| Compound | Symmetry | System | Theory | Atomic magnetic moment of gallium [μB] | Defect relaxation volume [Å3] | Minimum Ga-Hf distance [Å] |
|---|---|---|---|---|---|---|
| hexagonal Hf | P6₃/mmc, #194 | substitutional gallium impurity (Ga_Hf) | r²SCAN | 0 | -8.2 | 3.07 |